DFT results

1. ordered Ti₃Te₀.₅S₀.₅ (Amm2, no. 38), Amm2-ordered, unlike-pair fraction 67%: HSE06 (remark: doubtful: it includes the strain energy of another functional's geometry) ΔE relative to the Amm2 ordered structure (0% unlike pairs) 8.895 meV per atom
2. Ta2NbIr3Ga3 (Ama2): LDA (remark: doubtful: it includes the strain energy of another functional's geometry) ΔE relative to the Amm2 ordered structure (0% unlike pairs) 0.140 meV per atom